DFT results

[DFT-r2SCAN] AuAg₂Ba₂ (space group C2/m): mean Bader basin volume (Ba) = 30.6 Å³, mean Bader basin volume (Ag) = 33.1 Å³, mean Bader basin volume (Au) = 33.1 Å³
[DFT-r2SCAN] NpFePbO₆ (space group P3̄1c), 237Np Mössbauer spectrum: isomer shift against NpAl2 (Np) = -79 mm/s
[DFT-r2SCAN] AlZn₂Pt₃ (space group P3̄m1): reflectance (450 nm) = 38 %, reflectance (550 nm) = 52 %, reflectance (633 nm) = 64 %, reflectance (650 nm) = 66 %
[DFT-r2SCAN] Eu₃VO₈H₃ (space group P2₁/m): plasma frequency = 0.21 eV, rms Fermi velocity = 0.12 ×10⁵ m/s, resistivity times mean free path = 153 ×10⁻¹⁶ Ω m², lowest plasma frequency = 0.12 eV, highest plasma frequency = 0.26 eV, resistivity times mean free path along best axis = 108 ×10⁻¹⁶ Ω m²